Zr6RuGa2 (P-62m) by r²SCAN → DOS within ~0.2 eV of E_F 0.972 states/eV per atom, isotropic shear modulus μ (Hill approximation) 52.61 GPa, isotropic Young's modulus in the Voigt–Reuss–Hill (VRH) scheme 136.9 GPa, c11 184.3 GPa, c12 80.01 GPa, c13 84.84 GPa
MnFe9CoPt (I4/mmm), I4/mmm atomic arrangement with 0% mixed pairs by MACE-MPA-0 (machine-learned potential) → mean atomic volume 12.2 Å3/atom
ordered HfS1.5Se0.5 (C2/m) by BEEF-vdW → calculated energy gap 0.72 eV
BePb3S2Se2 (R3m) by r2SCAN+rVV10 (remark: doubtful: it includes the strain energy of another functional's geometry) → E_f -0.51 eV/atom
Sn4Ge2S3Te3 (P2/m) by SevenNet-l3i5 (machine-learned potential) → E_f -0.22 eV/atom
Ca2Si3O8 (C2/m), (001) in-plane biaxial strain of -1% by AM05 → calculated direct gap E_g,dir 4.848 eV
ZrRuOsAl (F-43m) by MACE-MPA-0 (machine-learned potential) → polycrystalline longitudinal sound velocity 5.710 km s⁻¹, polycrystalline transverse sound velocity 3.088 km s⁻¹, Debye temperature (elastic) 408.9 K
Ba2HgAs2 (Cmc21), (001) in-plane biaxial strain of -1.6% by HSE06 → mean atomic volume 32.2 Å3/atom